Pb5Te2I6 [C2/m] by rev-vdW-DF2 -> harmonic mean of the directional hole effective masses 1.224 m0
hafnium oxide HfO2 [P4_2/nmc, tetragonal], +1.6% [110] uniaxial strain, lateral dimensions fixed by r2SCAN (remark: doubtful) -> harmonic mean of the directional hole effective masses 1.504 m0